Computed values

zinc-blende GaAs [F-43m], Mn on Ga's site, charge -1, spin 5/2, about Td symmetry, nucleus: As with 4 Ga at 2.45 to 2.46 Å, 10.13 Å from the atom with the most spin, mean of 12 alike
functional: DD-PBE0 on HSE06 geometries
remark: the isotropic part lacks core polarization
isotropic ⁷⁵As hyperfine coupling a: 1.19 MHz
axial ⁷⁵As hyperfine coupling b (A∥ = a + 2b): 0.10 MHz